DFT results

BiMgPt (space group F4̄3m) / r²SCANh / calculated band gap 0.00 eV
ferrous oxide (FeO) (space group Immm) / r²SCAN+U / energy of a vacancy of O in a face 4.92 eV
Al₂InN₃ (space group Cm) / HSE06 / calculated least direct gap 2.91 eV
Hf6N5 (space group C2/m), anion: N / r2SCAN / energy of hydrolysis to NH3 -2.62 eV per H₂O